Relaxed structures from a DFT study of interstitial C near the interface of SiO2 on 4H-SiC(11-20)

They can include metastable forms and reference structures, such as a clean host or a free molecule. Learned potentials proposed many of the starting structures, and made any amorphous part.

A periodic cell (C81H4O57Si106, charge -2), relaxed in r2SCAN:
248
Lattice="10.6618 0 0 0 10.0772 0 0.455 0.5969 26.1351" pbc="T T T"
C 8.108 2.108 0.499
Si 2.811 0.152 0.619
C 2.829 2.076 0.579
C 4.551 7.074 0.63
Si 6.344 7.616 0.63
C 6.425 9.515 0.59
Si 8.129 0.206 0.691
Si 4.573 5.185 0.713
C 10.054 7.217 0.653
C 1.093 9.511 0.737
Si 1.026 2.636 0.781
Si 6.334 2.719 0.762
C 0.939 4.528 0.768
C 6.338 4.589 0.795
Si 9.921 5.346 0.764
Si 1.172 7.661 0.859
Si 9.032 2.724 2.137
Si 5.459 0.146 2.152
Si 0.139 0.161 2.225
C 5.472 2.034 2.247
Si 3.707 2.668 2.19
C 3.688 4.55 2.227
C 9.036 4.608 2.241
C 7.281 7.101 2.154
Si 3.711 7.706 2.231
Si 9.053 7.76 2.156
C 3.683 9.614 2.18
C 9.026 9.652 2.192
C 0.133 2.05 2.264
Si 1.912 5.167 2.292
Si 7.262 5.218 2.293
C 1.977 7.033 2.334
C 9.891 7.111 3.649
C 2.81 2.056 3.74
C 8.151 2.065 3.709
C 4.645 7.094 3.706
Si 6.389 7.723 3.701
C 6.375 9.612 3.698
Si 2.815 0.159 3.751
Si 8.154 0.171 3.756
Si 1.024 2.685 3.81
Si 6.375 2.678 3.778
C 1.027 4.568 3.821
C 6.361 4.561 3.793
Si 4.595 5.197 3.773
Si 9.915 5.233 3.802
Si 1.024 7.698 3.829
C 1.042 9.597 3.76
C 7.209 7.101 5.215
Si 0.151 0.139 5.317
Si 5.503 0.166 5.282
C 0.149 2.043 5.333
C 5.496 2.06 5.314
Si 3.715 2.689 5.295
Si 9.035 2.687 5.292
C 9.014 4.548 5.293
C 3.709 4.57 5.313
Si 7.266 5.224 5.325
C 2.098 7.106 5.255
Si 3.8 7.725 5.26
Si 9.043 7.689 5.304
C 3.733 9.619 5.283
C 9.036 9.603 5.303
Si 1.918 5.224 5.359
C 10.459 6.979 6.262
Si 2.842 0.181 6.838
C 2.833 2.063 6.837
C 8.15 2.051 6.848
Si 9.884 5.269 6.806
C 4.616 7.104 6.84
Si 6.412 7.708 6.837
Si 1.25 7.76 6.782
C 6.376 9.606 6.838
Si 8.154 10.221 6.847
Si 1.041 2.683 6.874
Si 6.384 2.694 6.859
C 1.041 4.545 6.895
C 6.38 4.584 6.871
Si 4.604 5.211 6.851
C 1.076 9.636 6.863
C 9.174 6.976 7.042
C 10.803 2.047 8.419
C 5.48 2.064 8.405
Si 3.703 2.693 8.377
Si 9.028 2.685 8.402
C 9.041 4.542 8.423
C 3.708 4.58 8.402
Si 1.919 5.203 8.396
Si 7.28 5.229 8.403
C 1.95 7.106 8.413
Si 3.721 7.719 8.385
C 3.708 9.612 8.391
C 9.012 9.642 8.435
Si 5.483 10.242 8.384
Si 10.805 10.231 8.4
C 7.115 7.112 8.496
Si 8.865 7.765 8.545
C 2.796 2.06 9.915
Si 1.017 2.693 9.95
Si 4.587 5.207 9.939
Si 9.91 5.205 9.924
Si 1.02 7.727 9.925
Si 2.798 10.241 9.921
C 8.117 2.067 9.959
Si 6.35 2.696 9.952
C 1.034 4.583 9.963
C 6.361 4.576 9.957
C 4.548 7.098 9.956
C 9.91 7.108 9.986
Si 6.297 7.736 9.982
C 1.02 9.617 9.954
C 6.338 9.627 9.959
Si 8.118 10.264 9.953
Si 3.664 2.684 11.447
C 5.438 2.072 11.509
C 10.771 2.083 11.53
Si 8.999 2.7 11.479
C 3.689 4.564 11.485
C 9.032 4.585 11.489
Si 1.92 5.213 11.489
Si 7.252 5.21 11.479
C 1.901 7.106 11.489
C 7.267 7.109 11.491
Si 3.669 7.714 11.457
Si 9.043 7.736 11.507
C 3.669 9.606 11.484
C 9.002 9.625 11.496
Si 5.434 10.26 11.478
Si 10.779 10.258 11.487
C 2.727 2.037 12.936
C 4.634 7.039 12.932
C 8.077 2.052 13.025
Si 4.588 5.162 13.019
Si 9.938 5.235 12.995
Si 1.053 7.745 13.03
Si 6.372 7.742 12.983
C 0.988 9.623 13.04
C 6.296 9.634 13.021
Si 2.755 10.235 13.007
Si 8.077 10.231 13.016
Si 1.009 2.728 13.074
Si 6.322 2.693 13.057
C 1.071 4.624 13.077
C 6.37 4.574 13.051
C 9.938 7.117 13.064
Si 3.843 7.682 14.421
Si 3.556 2.596 14.455
Si 8.964 2.735 14.465
C 9.025 4.615 14.516
Si 7.273 5.304 14.523
C 7.246 7.165 14.54
C 3.71 9.524 14.505
C 8.974 9.565 14.509
Si 10.686 10.22 14.534
C 5.344 2.042 14.591
C 10.709 2.04 14.608
C 3.711 4.5 14.613
Si 1.977 5.328 14.617
C 2.061 7.209 14.556
Si 9.006 7.708 14.571
Si 5.438 10.225 14.602
H 8.488 9.95 15.412
H 2.863 2.086 15.655
O 4.736 7.267 15.771
O 3.045 9.483 15.836
O 5.46 2.698 15.909
O 6.421 5.012 15.894
O 0.949 5.066 15.857
Si 10.002 5.32 15.945
O 9.676 6.928 15.912
O 0.548 9.472 15.897
O 6.178 9.47 15.873
O 8.443 2.343 15.996
O 0.334 2.434 16.023
Si 4.972 4.289 16.002
Si 6.274 7.821 15.992
Si 1.77 8.409 15.971
Si 9.68 2.809 16.963
O 9.599 4.426 17.257
O 4.334 4.621 17.443
O 1.649 7.6 17.36
O 6.916 7.484 17.454
O 9.678 2.062 18.365
Si 7.156 8.14 18.922
Si 4.547 4.267 18.992
Si 1.731 7.79 18.952
O 8.602 8.893 18.96
O 3.316 8.014 19.217
O 5.853 9.086 19.153
O 4.027 2.783 19.278
O 6.115 4.325 19.358
O 0.637 8.926 19.352
O 3.661 10.412 19.623
O 1.394 6.476 19.847
Si 9.309 2.11 19.931
O 3.727 5.283 19.917
Si 4.399 9.023 19.854
Si 9.833 9.21 19.991
Si 3.298 1.742 20.245
O 1.713 2.027 20.244
O 7.755 2.448 20.165
O 7.192 7.103 20.153
O 9.688 0.657 20.48
Si 6.868 3.699 20.651
O 10.158 3.203 20.756
Si 2.454 5.703 20.812
Si 0.985 2.982 21.33
O 7.744 4.871 21.312
O 1.718 4.416 21.429
O 9.714 8.373 21.352
O 4.6 8.646 21.408
Si 7.178 6.353 21.589
O 5.792 3.262 21.747
O 3.726 1.776 21.796
O 3.019 6.621 22.022
O 5.655 6.351 22.149
Si 4.416 7.37 22.388
Si 5.006 2.208 22.671
O 8.118 7 22.726
O 1.024 2.282 22.793
Si 8.993 8.356 22.797
O 5.922 0.93 22.956
O 7.992 9.583 23.081
Si 7.212 0.665 23.907
O 8.092 2.032 23.894
O 4.429 7.905 23.897
O 10.163 8.314 23.908
O 4.535 2.892 24.034
O 10.05 3.761 24.024
Si 0.866 3.126 24.174
O 2.236 4.008 24.323
O 7.597 4.555 24.406
Si 8.651 3.302 24.744
Si 3.643 3.658 25.134
O 6.484 10.47 25.349
O 7.438 7.404 25.417
Si 3.969 8.354 25.376
Si 10.319 8.99 25.37
O 4.324 5.09 25.513
Si 7.767 5.783 25.492
O 0.97 9.983 25.503
O 3.884 9.994 25.465
O 9.145 10.113 25.481
O 0.762 2.457 25.64
H 6.021 2.875 25.731
O 9.378 5.631 25.653
O 2.473 7.754 25.656
H 1.933 5.522 26.041

A periodic cell (C81H4O57Si106, charge -2), relaxed in r2SCAN:
248
Lattice="10.6618 0 0 0 10.0772 0 0.455 0.5969 26.1351" pbc="T T T"
C 8.1 2.122 0.489
Si 2.804 0.159 0.618
C 2.821 2.084 0.576
C 4.548 7.082 0.637
C 10.052 7.226 0.629
Si 6.337 7.626 0.635
C 6.421 9.524 0.584
Si 8.123 0.222 0.675
Si 4.567 5.193 0.715
C 1.087 9.52 0.734
Si 1.018 2.645 0.777
Si 6.326 2.728 0.758
C 0.935 4.538 0.766
C 6.332 4.598 0.796
Si 9.918 5.355 0.763
Si 1.169 7.671 0.867
Si 5.447 0.153 2.148
Si 9.022 2.741 2.127
Si 9.048 7.779 2.112
Si 0.13 0.17 2.22
C 5.461 2.042 2.242
Si 3.696 2.675 2.188
C 3.681 4.557 2.228
C 9.033 4.623 2.245
C 7.273 7.113 2.168
Si 3.712 7.713 2.24
C 3.675 9.62 2.181
C 9.014 9.669 2.175
C 0.121 2.058 2.257
Si 1.905 5.174 2.293
Si 7.258 5.227 2.293
C 1.979 7.042 2.346
C 9.908 7.126 3.577
Si 8.123 0.213 3.722
C 2.797 2.06 3.735
C 8.132 2.091 3.687
C 4.634 7.1 3.733
Si 6.38 7.732 3.727
C 6.359 9.618 3.696
Si 2.802 0.162 3.752
Si 1.01 2.69 3.805
Si 6.359 2.691 3.773
C 1.016 4.574 3.817
C 6.355 4.577 3.793
Si 4.586 5.202 3.778
Si 9.903 5.242 3.823
Si 1.031 7.703 3.849
C 1.03 9.602 3.756
Si 8.993 7.771 5.078
Si 0.133 0.142 5.31
Si 5.48 0.166 5.279
C 0.13 2.046 5.323
C 5.481 2.06 5.308
Si 3.697 2.682 5.295
Si 9.015 2.69 5.287
C 9.006 4.548 5.325
C 3.706 4.567 5.31
Si 1.924 5.223 5.346
Si 7.265 5.205 5.328
C 2.041 7.097 5.322
C 7.241 7.109 5.266
Si 3.761 7.718 5.295
C 3.712 9.612 5.284
C 8.993 9.65 5.254
C 10.149 6.983 6.091
Si 8.134 0.155 6.837
C 2.81 2.043 6.834
C 8.135 2.048 6.837
C 4.635 7.099 6.844
Si 6.402 7.723 6.842
C 6.362 9.61 6.83
Si 2.799 10.223 6.836
Si 1.029 2.683 6.863
Si 6.37 2.689 6.854
C 1.071 4.547 6.872
C 6.366 4.579 6.865
Si 4.596 5.205 6.854
Si 9.987 5.27 6.86
Si 1.041 7.686 6.869
C 1.019 9.596 6.85
C 10.152 6.977 7.596
C 5.476 2.062 8.399
C 10.791 2.051 8.409
Si 3.693 2.683 8.373
Si 9.013 2.685 8.39
C 9.012 4.544 8.397
C 3.71 4.567 8.398
Si 1.928 5.226 8.399
Si 7.271 5.203 8.402
C 2.037 7.101 8.431
C 7.245 7.106 8.419
Si 3.755 7.718 8.393
C 3.707 9.611 8.384
C 8.996 9.639 8.418
Si 5.476 10.244 8.38
Si 10.792 10.222 8.389
Si 9.001 7.764 8.616
C 2.791 2.056 9.91
Si 1.012 2.696 9.941
Si 6.353 2.693 9.947
C 1.029 4.585 9.948
Si 4.594 5.204 9.931
Si 9.911 5.23 9.91
C 4.619 7.096 9.944
Si 1.038 7.713 9.916
Si 6.371 7.726 9.947
C 1.016 9.613 9.942
C 6.347 9.618 9.943
Si 2.792 10.236 9.913
Si 8.118 10.263 9.947
C 8.12 2.066 9.954
C 6.366 4.578 9.954
C 9.923 7.112 10.118
Si 3.666 2.681 11.437
Si 3.702 7.709 11.443
C 5.443 2.068 11.499
C 10.774 2.08 11.523
Si 9.003 2.7 11.477
C 3.694 4.562 11.475
C 9.039 4.58 11.483
Si 1.924 5.216 11.479
Si 7.266 5.208 11.48
C 1.932 7.106 11.488
C 7.286 7.107 11.492
C 3.677 9.602 11.471
C 9.002 9.631 11.501
Si 5.44 10.252 11.467
Si 10.783 10.254 11.48
Si 9.054 7.743 11.575
C 2.732 2.035 12.927
C 4.647 7.037 12.929
C 8.079 2.053 13.024
C 6.374 4.573 13.045
Si 4.593 5.161 13.011
Si 9.944 5.235 12.995
Si 1.072 7.742 13.029
Si 6.379 7.74 12.978
C 0.995 9.62 13.032
C 6.301 9.633 13.014
Si 2.761 10.232 12.996
Si 8.08 10.236 13.018
Si 1.014 2.727 13.066
Si 6.326 2.692 13.052
C 1.077 4.624 13.07
C 9.956 7.117 13.11
Si 3.558 2.595 14.446
Si 3.851 7.68 14.415
Si 8.968 2.735 14.463
C 9.029 4.613 14.516
Si 7.278 5.303 14.519
C 7.254 7.165 14.538
C 3.716 9.523 14.498
C 8.977 9.567 14.513
Si 10.692 10.218 14.527
C 5.346 2.041 14.584
C 10.714 2.038 14.601
C 3.715 4.499 14.605
Si 1.981 5.327 14.611
C 2.074 7.208 14.557
Si 9.015 7.709 14.6
Si 5.441 10.224 14.594
H 8.496 9.966 15.414
H 2.865 2.086 15.646
O 4.741 7.266 15.768
O 3.05 9.487 15.828
O 5.464 2.698 15.903
O 6.424 5.011 15.89
O 0.95 5.069 15.851
Si 10.003 5.317 15.95
O 9.663 6.923 15.948
O 0.554 9.466 15.889
O 6.183 9.47 15.866
O 8.449 2.338 15.994
O 0.341 2.43 16.017
Si 4.975 4.289 15.994
Si 6.278 7.822 15.986
Si 1.78 8.409 15.966
Si 9.687 2.801 16.959
O 9.608 4.416 17.26
O 4.336 4.624 17.435
O 1.657 7.605 17.358
O 6.914 7.486 17.452
O 9.682 2.054 18.361
Si 1.728 7.801 18.949
Si 7.155 8.145 18.917
Si 4.545 4.281 18.985
O 8.598 8.903 18.951
O 3.311 8.031 19.223
O 5.853 9.089 19.155
O 4.014 2.803 19.281
O 0.632 8.937 19.345
O 6.112 4.334 19.356
O 3.675 10.428 19.624
O 1.391 6.489 19.848
Si 9.308 2.115 19.925
O 3.73 5.307 19.906
Si 4.4 9.033 19.857
Si 9.828 9.219 19.982
Si 3.295 1.753 20.244
O 1.707 2.022 20.243
O 7.755 2.458 20.157
O 7.195 7.11 20.151
O 9.681 0.663 20.483
Si 6.867 3.708 20.646
O 10.158 3.21 20.748
Si 2.456 5.713 20.805
Si 0.984 2.988 21.322
O 7.742 4.879 21.313
O 9.704 8.376 21.34
O 1.726 4.418 21.414
O 4.597 8.656 21.413
Si 7.177 6.362 21.587
O 5.792 3.268 21.744
O 3.718 1.792 21.797
O 3.019 6.625 22.022
O 5.654 6.361 22.149
Si 4.414 7.377 22.39
Si 5 2.22 22.668
O 8.114 7.009 22.728
O 1.019 2.295 22.789
Si 8.988 8.367 22.786
O 5.912 0.938 22.953
O 7.987 9.594 23.073
Si 7.204 0.674 23.9
O 8.08 2.043 23.889
O 4.425 7.908 23.901
O 10.166 8.332 23.889
O 4.531 2.906 24.032
O 10.041 3.772 24.017
Si 0.859 3.139 24.168
O 2.23 4.02 24.321
O 7.588 4.569 24.403
Si 8.642 3.315 24.736
Si 3.636 3.669 25.131
O 6.479 10.474 25.343
O 7.441 7.415 25.428
Si 3.966 8.361 25.379
Si 10.323 9.004 25.351
O 4.317 5.1 25.516
Si 7.761 5.792 25.493
O 0.972 9.996 25.497
O 3.88 10.001 25.467
O 9.145 10.123 25.469
O 0.752 2.47 25.635
H 6.011 2.886 25.727
O 9.371 5.631 25.657
O 2.472 7.76 25.667
H 1.928 5.532 26.038

A periodic cell (C81H4O57Si106, charge -1, net moment 1 μB), relaxed in r2SCAN:
248
Lattice="10.6618 0 0 0 10.0772 0 0.455 0.5969 26.1351" pbc="T T T"
C 8.105 2.127 0.505
Si 2.798 0.16 0.614
C 2.819 2.082 0.578
C 4.545 7.082 0.641
Si 6.34 7.63 0.642
C 6.415 9.529 0.596
Si 8.12 0.222 0.694
Si 4.569 5.192 0.714
C 10.045 7.23 0.724
C 1.083 9.519 0.747
Si 1.017 2.64 0.772
Si 6.329 2.734 0.76
C 0.931 4.534 0.774
C 6.337 4.604 0.805
Si 9.921 5.36 0.789
Si 1.166 7.673 0.881
Si 5.438 0.159 2.145
Si 9.025 2.753 2.131
Si 0.127 0.173 2.224
C 5.457 2.045 2.242
Si 3.694 2.672 2.182
C 3.682 4.553 2.229
C 7.275 7.115 2.188
Si 3.697 7.711 2.231
Si 9.048 7.781 2.221
C 3.666 9.618 2.18
C 9.014 9.669 2.202
C 0.121 2.059 2.261
C 9.04 4.642 2.274
Si 1.905 5.163 2.292
Si 7.257 5.231 2.302
C 1.962 7.032 2.36
Si 2.804 0.16 3.747
Si 8.11 0.241 3.711
C 2.8 2.055 3.737
C 8.127 2.111 3.683
C 4.613 7.093 3.715
Si 6.343 7.736 3.706
C 6.35 9.625 3.693
Si 1.015 2.678 3.804
Si 6.354 2.696 3.768
C 1.019 4.563 3.823
C 6.357 4.576 3.799
Si 4.588 5.196 3.772
C 9.895 7.139 3.8
C 1.032 9.597 3.76
Si 9.915 5.232 3.853
Si 1.042 7.706 3.851
C 7.148 7.102 5.24
Si 8.848 7.848 5.195
C 8.971 9.712 5.239
Si 0.128 0.137 5.302
Si 5.48 0.168 5.276
C 0.139 2.028 5.327
C 5.486 2.059 5.306
Si 3.706 2.67 5.292
Si 9.015 2.674 5.281
C 9.016 4.541 5.337
C 3.717 4.558 5.308
Si 1.933 5.182 5.348
Si 7.255 5.208 5.332
C 2.053 7.08 5.297
Si 3.771 7.715 5.272
C 3.714 9.6 5.278
Si 8.123 0.188 6.84
C 2.847 1.997 6.834
C 8.128 2.067 6.837
C 10.479 6.674 6.836
C 4.599 7.094 6.843
C 9.332 7.473 6.845
Si 6.353 7.717 6.842
C 6.359 9.609 6.831
Si 2.824 10.2 6.837
Si 1.079 2.6 6.865
Si 6.364 2.694 6.855
C 1.155 4.42 6.876
C 6.365 4.582 6.866
Si 10.05 5.012 6.861
Si 4.594 5.199 6.854
Si 1.258 7.655 6.872
C 1.025 9.555 6.851
C 10.799 2.033 8.407
C 5.482 2.061 8.402
Si 3.703 2.671 8.377
Si 9.013 2.669 8.396
C 9.023 4.539 8.388
C 3.723 4.558 8.401
Si 1.94 5.182 8.4
Si 7.261 5.207 8.398
C 7.15 7.1 8.444
Si 3.765 7.714 8.413
C 3.709 9.598 8.391
C 8.975 9.702 8.438
Si 5.476 10.245 8.386
Si 10.787 10.217 8.399
C 2.045 7.082 8.454
Si 8.856 7.84 8.5
C 2.796 2.051 9.91
Si 1.017 2.684 9.944
C 1.033 4.576 9.944
C 6.371 4.577 9.949
Si 4.599 5.199 9.937
Si 9.922 5.223 9.881
C 9.905 7.124 9.903
Si 1.04 7.716 9.91
C 1.019 9.608 9.94
C 6.341 9.624 9.947
Si 2.796 10.233 9.92
C 8.115 2.086 9.958
Si 6.349 2.698 9.952
C 4.597 7.089 9.96
Si 6.333 7.729 9.969
Si 8.107 10.291 9.963
Si 3.667 2.679 11.443
C 5.442 2.07 11.499
C 10.776 2.081 11.519
Si 9.009 2.711 11.473
C 3.696 4.56 11.474
C 9.049 4.596 11.456
Si 1.927 5.208 11.479
Si 7.267 5.21 11.472
C 1.912 7.1 11.474
C 7.287 7.108 11.473
Si 3.686 7.709 11.451
Si 9.055 7.741 11.471
C 3.672 9.601 11.474
C 9.007 9.629 11.479
Si 5.435 10.256 11.473
Si 10.784 10.257 11.48
C 2.735 2.035 12.929
C 4.645 7.037 12.924
C 8.085 2.055 13.01
C 6.381 4.574 13.033
Si 4.597 5.16 13.012
Si 9.952 5.237 12.972
C 9.952 7.119 13.022
Si 1.068 7.745 13.02
Si 6.382 7.741 12.972
C 0.996 9.621 13.027
C 6.303 9.634 13.009
Si 2.762 10.233 13.003
Si 8.084 10.234 13.006
Si 1.018 2.726 13.069
Si 6.331 2.692 13.05
C 1.081 4.622 13.061
Si 3.855 7.68 14.417
Si 3.565 2.595 14.45
Si 8.973 2.738 14.453
C 9.038 4.617 14.49
Si 7.285 5.303 14.509
C 2.071 7.208 14.546
C 7.259 7.163 14.522
Si 9.018 7.707 14.542
C 3.719 9.522 14.499
C 8.985 9.562 14.49
Si 10.695 10.22 14.525
C 5.354 2.041 14.582
C 10.716 2.039 14.6
C 3.723 4.498 14.603
Si 1.99 5.326 14.607
Si 5.447 10.223 14.597
H 8.496 9.938 15.396
H 2.869 2.083 15.647
O 0.961 5.057 15.841
O 4.753 7.263 15.76
O 3.056 9.477 15.829
O 5.467 2.696 15.9
O 6.434 5.008 15.877
Si 10.015 5.318 15.924
O 9.7 6.928 15.871
O 0.558 9.471 15.883
O 6.194 9.467 15.86
O 8.444 2.348 15.979
O 0.334 2.431 16.014
Si 4.985 4.288 15.998
Si 6.291 7.819 15.986
Si 1.777 8.407 15.968
Si 9.678 2.811 16.954
O 9.601 4.431 17.235
O 4.351 4.622 17.437
O 6.937 7.48 17.444
O 1.649 7.6 17.355
O 9.665 2.069 18.357
Si 7.165 8.124 18.923
Si 4.552 4.276 18.991
Si 1.731 7.788 18.951
O 8.61 8.875 18.977
O 3.312 8.027 19.215
O 5.86 9.064 19.151
O 3.996 2.808 19.287
O 6.12 4.312 19.358
O 0.636 8.92 19.36
O 3.7 10.426 19.614
O 1.399 6.468 19.84
Si 9.309 2.11 19.927
O 3.75 5.315 19.908
Si 4.406 9.021 19.852
Si 9.838 9.206 20.005
Si 3.296 1.74 20.244
O 1.705 1.99 20.249
O 7.757 2.441 20.178
O 7.195 7.084 20.153
O 9.69 0.658 20.476
O 10.164 3.205 20.745
Si 6.868 3.693 20.656
Si 2.465 5.7 20.801
Si 0.989 2.974 21.316
O 7.738 4.863 21.331
O 1.747 4.396 21.405
O 9.73 8.388 21.384
O 4.596 8.646 21.41
Si 7.175 6.348 21.595
O 3.717 1.772 21.799
O 5.786 3.259 21.75
O 3.015 6.614 22.024
O 5.654 6.354 22.162
Si 4.409 7.367 22.386
Si 4.997 2.206 22.669
O 8.112 7 22.735
O 1.014 2.292 22.793
Si 8.991 8.352 22.816
O 5.914 0.929 22.963
O 7.997 9.585 23.107
Si 7.203 0.669 23.91
O 8.083 2.037 23.909
O 4.409 7.899 23.902
O 4.528 2.891 24.038
O 10.045 3.779 24.036
O 10.138 8.282 23.959
Si 0.859 3.135 24.167
O 2.227 4.02 24.33
O 7.598 4.572 24.42
Si 8.646 3.312 24.741
Si 3.637 3.665 25.126
O 7.442 7.421 25.44
Si 3.957 8.355 25.376
Si 10.299 8.986 25.401
O 6.475 10.477 25.358
O 4.322 5.094 25.52
Si 7.768 5.799 25.501
O 0.959 9.967 25.519
O 3.869 9.995 25.468
O 9.139 10.119 25.498
O 0.756 2.458 25.636
H 6.019 2.892 25.727
O 9.378 5.653 25.681
O 2.466 7.751 25.689
H 1.919 5.528 26.043

A periodic cell (C81H4O57Si106, charge -1, net moment 1 μB), relaxed in r2SCAN:
248
Lattice="10.6618 0 0 0 10.0772 0 0.455 0.5969 26.1351" pbc="T T T"
C 8.128 2.096 0.498
Si 2.839 0.131 0.579
C 2.849 2.058 0.564
C 4.584 7.055 0.636
Si 6.375 7.604 0.643
C 6.456 9.5 0.583
Si 8.153 0.191 0.688
Si 4.597 5.168 0.704
C 10.078 7.205 0.708
C 1.112 9.493 0.665
Si 1.045 2.618 0.751
Si 6.355 2.706 0.753
C 0.958 4.511 0.753
C 6.363 4.577 0.797
Si 9.947 5.334 0.767
Si 1.206 7.648 0.855
Si 0.162 0.147 2.127
Si 5.489 0.129 2.134
Si 9.047 2.713 2.12
C 3.719 9.594 2.142
C 0.142 2.031 2.229
C 5.489 2.019 2.238
Si 3.722 2.648 2.17
C 3.709 4.529 2.219
C 9.052 4.604 2.248
C 7.3 7.09 2.198
Si 3.747 7.689 2.228
Si 9.079 7.755 2.213
C 9.05 9.641 2.195
Si 1.934 5.141 2.271
Si 7.274 5.208 2.294
C 2.009 7.009 2.335
C 1.07 9.585 3.614
Si 2.842 0.144 3.694
Si 8.174 0.178 3.741
C 2.818 2.038 3.719
C 8.158 2.071 3.7
C 4.641 7.076 3.748
Si 6.406 7.716 3.746
C 6.417 9.599 3.685
Si 1.03 2.656 3.774
Si 6.377 2.668 3.769
C 1.032 4.527 3.789
C 6.372 4.558 3.796
Si 4.598 5.18 3.769
Si 9.931 5.196 3.796
C 9.939 7.1 3.763
Si 1.071 7.691 3.808
Si 0.185 0.16 5.143
Si 5.53 0.151 5.242
C 3.796 9.593 5.199
C 0.136 2.042 5.304
C 5.493 2.046 5.301
Si 3.707 2.663 5.281
Si 9.031 2.683 5.282
C 3.715 4.541 5.304
C 9.028 4.562 5.315
Si 1.934 5.156 5.317
Si 7.256 5.204 5.328
C 1.954 7.006 5.308
C 7.267 7.102 5.298
Si 3.708 7.697 5.283
Si 9.05 7.724 5.308
C 9.055 9.622 5.301
C 1.302 9.51 6.344
Si 2.905 0.161 6.719
C 2.811 2.05 6.827
C 8.139 2.081 6.843
Si 4.582 5.202 6.849
C 4.591 7.099 6.833
C 9.899 7.079 6.832
Si 6.365 7.733 6.837
C 6.364 9.621 6.826
Si 8.147 0.188 6.865
Si 1.013 2.641 6.874
Si 6.357 2.688 6.852
C 1.026 4.543 6.869
C 6.359 4.579 6.863
Si 9.909 5.203 6.852
Si 1.032 7.714 6.864
C 0.624 9.366 7.585
C 5.457 2.069 8.398
Si 3.677 2.687 8.374
Si 8.983 2.735 8.411
C 3.693 4.568 8.391
C 9.004 4.611 8.402
Si 1.919 5.204 8.406
Si 7.234 5.239 8.399
C 1.939 7.076 8.41
C 7.242 7.129 8.388
Si 3.679 7.727 8.364
Si 9.037 7.774 8.382
C 3.647 9.623 8.359
Si 5.438 10.25 8.379
C 10.748 2.134 8.473
C 8.866 9.662 8.494
Si 10.586 0.299 8.745
C 2.765 2.088 9.913
C 6.34 4.603 9.944
Si 4.564 5.226 9.93
Si 9.903 5.25 9.93
C 4.57 7.118 9.911
C 9.906 7.144 9.932
Si 6.341 7.75 9.92
Si 1.012 7.782 9.916
Si 2.74 10.272 9.926
C 8.085 2.1 9.962
Si 0.993 2.741 9.993
Si 6.316 2.715 9.952
C 1.017 4.615 9.967
C 6.266 9.638 9.964
Si 8.018 10.279 9.995
C 0.971 9.673 10.135
Si 3.638 2.708 11.449
Si 3.672 7.743 11.436
C 5.413 2.095 11.504
Si 8.973 2.73 11.494
C 3.672 4.591 11.476
C 9.014 4.618 11.473
Si 7.235 5.24 11.473
Si 1.908 5.255 11.496
C 1.899 7.143 11.48
C 7.256 7.136 11.457
Si 9.028 7.774 11.472
C 3.631 9.633 11.481
C 8.96 9.661 11.519
Si 5.385 10.278 11.487
C 10.742 2.121 11.567
Si 10.745 10.297 11.613
C 2.705 2.066 12.938
C 4.62 7.069 12.918
C 8.053 2.082 13.033
C 6.353 4.603 13.036
Si 4.571 5.192 13.015
Si 9.926 5.268 12.989
C 9.926 7.15 13.028
Si 1.047 7.778 13.037
Si 6.355 7.771 12.964
C 6.266 9.662 13.022
Si 2.727 10.261 13.022
Si 8.045 10.26 13.041
Si 6.3 2.719 13.058
Si 0.99 2.764 13.102
C 1.058 4.66 13.077
C 0.965 9.652 13.129
Si 3.827 7.711 14.416
Si 3.538 2.625 14.458
Si 8.945 2.766 14.475
C 9.011 4.645 14.504
Si 7.259 5.333 14.511
C 7.234 7.192 14.516
C 3.691 9.552 14.51
C 8.952 9.594 14.531
C 5.325 2.069 14.59
C 10.693 2.071 14.636
C 3.698 4.53 14.61
Si 1.964 5.36 14.622
C 2.046 7.237 14.56
Si 8.992 7.737 14.552
Si 10.666 10.247 14.607
Si 5.414 10.25 14.609
H 8.449 9.947 15.438
H 2.842 2.119 15.657
O 4.728 7.291 15.758
O 3.011 9.518 15.828
O 5.446 2.726 15.904
O 6.408 5.041 15.879
O 0.932 5.088 15.855
Si 9.987 5.348 15.939
O 9.67 6.957 15.882
O 6.165 9.494 15.87
O 8.417 2.383 16.002
O 0.309 2.476 16.044
Si 4.961 4.317 16.002
Si 6.266 7.845 15.982
Si 1.75 8.432 15.988
O 0.513 9.487 15.969
Si 9.65 2.848 16.978
O 9.57 4.468 17.255
O 4.334 4.639 17.448
O 6.921 7.501 17.434
O 1.664 7.594 17.361
O 9.653 2.091 18.37
Si 7.164 8.134 18.914
Si 4.553 4.252 18.99
Si 1.744 7.771 18.956
O 8.615 8.876 18.964
O 3.331 7.986 19.225
O 5.862 9.076 19.16
O 4.04 2.76 19.255
O 6.123 4.304 19.351
O 0.651 8.905 19.363
O 3.655 10.39 19.616
O 1.403 6.451 19.84
Si 9.305 2.098 19.941
O 3.734 5.25 19.934
Si 4.405 9.007 19.856
Si 9.846 9.193 19.994
O 7.2 7.081 20.133
Si 3.303 1.728 20.226
O 1.72 2.027 20.227
O 7.751 2.417 20.19
O 9.705 0.644 20.47
Si 6.871 3.682 20.649
O 10.157 3.187 20.768
Si 2.457 5.684 20.814
Si 0.99 2.97 21.319
O 7.753 4.854 21.306
O 1.714 4.405 21.441
O 9.727 8.364 21.366
O 4.605 8.638 21.415
Si 7.179 6.335 21.568
O 3.734 1.761 21.779
O 5.794 3.259 21.751
O 3.019 6.609 22.023
O 5.654 6.325 22.123
Si 4.423 7.347 22.376
Si 5.011 2.191 22.655
O 8.101 6.986 22.72
O 1.039 2.261 22.782
Si 8.995 8.327 22.801
O 5.932 0.915 22.948
O 8.016 9.569 23.099
Si 7.219 0.653 23.895
O 8.105 2.015 23.898
O 4.46 7.857 23.898
O 10.142 8.239 23.939
O 4.547 2.864 24.03
O 10.07 3.75 24.026
Si 0.885 3.106 24.154
O 2.25 3.996 24.321
O 7.62 4.545 24.412
Si 8.672 3.286 24.732
Si 3.661 3.645 25.116
O 6.51 10.451 25.349
O 7.481 7.396 25.442
Si 3.999 8.323 25.364
Si 10.338 8.954 25.371
O 1.023 9.907 25.43
O 3.913 9.963 25.436
O 4.348 5.073 25.51
Si 7.795 5.772 25.492
O 9.2 10.105 25.497
O 0.785 2.424 25.619
H 6.041 2.866 25.722
O 9.405 5.623 25.662
O 2.511 7.709 25.673
H 1.94 5.511 26.021
